Computed values

## BaAl2Ge2(101) [I4/mmm, No. 139], 8.1 Å thick film
DFT-PBEsol results
near-Fermi-level density of states (DOS, window half-width ≈ 0.2 eV): 0.363 states/eV per atom

## Hf2Ir [I4/mmm], (100) surface, 6.5 Å film
DFT-PBEsol results
near-Fermi-level density of states (DOS, window half-width ≈ 0.2 eV): 1.034 states/eV per atom